First-principles data

CO-precovered Ru(0001) (9.8 CO per nm²) with adsorbed HCOOH, 1.02 nm² cell by rev-vdW-DF2 → shortest bond from adsorbate O to surface Ru 2.17 Å, longest O-C bond length within the adsorbate 1.31 Å, C-H bond length within the adsorbate 1.10 Å, O-H bond length within the adsorbate 1.00 Å